HSEsol run on La6RhCo2(11-20) (P-31m, trigonal), 13.9 Å thick film (remark: doubtful: it includes the strain energy of another functional's geometry) finished: surface energy = 0.92 J/m²
PET-MAD-S 1.6 (machine-learned potential) run on CaAuBi2(100) (P4/nmm, tetragonal), 11.7 Å thick film finished: surface energy = 0.53 J/m²
MACE-MPA-0 (machine-learned potential) run on CdZnSe2 (R3m), (11-20) surface, 10.3 Å film finished: surface energy = 0.24 J/m²
HSE12 run on SrLaGaO4(100) (I4mm, tetragonal), 9.6 Å thick film (remark: doubtful: it includes the strain energy of another functional's geometry) finished: surface energy = 1.17 J/m²
r²SCAN+D3(BJ) run on Au2ZnAl2 (Pmmn), (010) surface, 8.7 Å film finished: surface energy = 1.37 J/m²
BLYP run on RuPdGeSi (Pmn21), (100) surface, 9.4 Å film (remark: doubtful: it includes the strain energy of another functional's geometry) finished: surface energy = 1.09 J/m²
DFT (LDA) run on NiCu2Al (I-4m2), (100) surface, 3.6 Å film finished: surface energy = 2.42 J/m²
DFT-PBEsol run on Ca4AgCuN2(010) (Amm2, orthorhombic), 7.0 Å thick film finished: surface energy = 1.07 J/m²
DFT-r2SCAN run on Pb2CdSeTe2(11-20) (P3m1, trigonal), 6.6 Å thick film finished: surface energy = 0.36 J/m²
PET-OMat-S (machine-learned potential) run on PtIn2(101) (I4/mcm, tetragonal), 4.2 Å thick film finished: surface energy = 0.60 J/m²
SevenNet-l3i5 (machine-learned potential) run on RuPS(100) (P21/c, monoclinic), 16.0 Å thick film finished: surface energy = 0.78 J/m²
DFT (LDA) run on Li5ReN4(010) (Pmmn, orthorhombic), 13.4 Å thick film (remark: doubtful: it includes the strain energy of another functional's geometry) finished: surface energy = 1.08 J/m²
r²SCAN+SOC run on ScTi3In3 (P63/m), (0001) surface, 11.7 Å film (remark: doubtful: it includes the strain energy of another functional's geometry) finished: surface energy = 1.26 J/m²
r²SCAN+SOC run on BaYIn2(110) (P4/mmm, tetragonal), 11.0 Å thick film finished: surface energy = 0.63 J/m²
DFT-PBEsol run on TiMo (Pmmn), (100) surface, 8.9 Å film finished: surface energy = 2.47 J/m²
PET-OMat-S (machine-learned potential) run on Rh2NiSn (Fm-3m), (110) surface, 6.5 Å film finished: surface energy = 1.43 J/m²
DFT-PBEsol run on ScAgSe2(100) (P212121, orthorhombic), 7.9 Å thick film finished: surface energy = 0.39 J/m²
PET-OMat-S (machine-learned potential) run on Pt3Pd2(110) (I4/mmm, tetragonal), 3.9 Å thick film finished: surface energy = 1.77 J/m²
PET-MAD-S 1.6 (machine-learned potential) run on Rb4HfTe4(110) (I-42m, tetragonal), 5.2 Å thick film finished: surface energy = 0.25 J/m²
DFT-PBEsol run on HgZnSeTe(11-20) (P3m1, trigonal), 4.3 Å thick film finished: surface energy = 0.16 J/m²
DFT-r2SCAN run on Na2LiCoH6 (P-3m1), (11-20) surface, 5.0 Å film finished: surface energy = 0.41 J/m²
DFT-HSE06 run on NbMo (P4/nmm), (100) surface, 6.8 Å film (remark: doubtful: it includes the strain energy of another functional's geometry) finished: surface energy = 2.93 J/m²
DFT-PBEsol run on RhAl2 (P-62m), (10-10) surface, 18.4 Å film finished: surface energy = 1.90 J/m²
DFT-r2SCAN run on TaRh2(001) (Cmcm, orthorhombic), 9.7 Å thick film finished: surface energy = 2.67 J/m²
DFT-PBEsol run on Cd3Zn2S5(100) (Imm2, orthorhombic), 7.9 Å thick film finished: surface energy = 0.44 J/m²
DFT-HSE06 run on Pd5Ni(101) (P4/mmm, tetragonal), 10.6 Å thick film (remark: doubtful: it includes the strain energy of another functional's geometry) finished: surface energy = 1.32 J/m²
DFT (LDA) run on VMo2CrN4 (P3m1), (11-20) surface, 6.9 Å film (remark: doubtful: it includes the strain energy of another functional's geometry) finished: surface energy = 3.15 J/m²
DFT-PBEsol run on La2Zn6Ge3 (P-62m), (10-10) surface, 6.6 Å film finished: surface energy = 1.09 J/m²
DFT-HSE06 run on Y2Te3(001) (Fddd, orthorhombic), 6.4 Å thick film finished: surface energy = 0.41 J/m²
r²SCAN+SOC run on Lu2Ni2In(100) (P4/mbm, tetragonal), 3.6 Å thick film (remark: doubtful: it includes the strain energy of another functional's geometry) finished: surface energy = 1.46 J/m²
DFT-PBEsol run on Zr2Ti2CrN5 (I4/mmm), (110) surface, 4.4 Å film (remark: doubtful: the cell isn't fully relaxed) finished: surface energy = 1.43 J/m²
DFT-PBEsol run on La3RuIn(10-10) (P63/mmc, hexagonal), 13.0 Å thick film finished: surface energy = 0.69 J/m²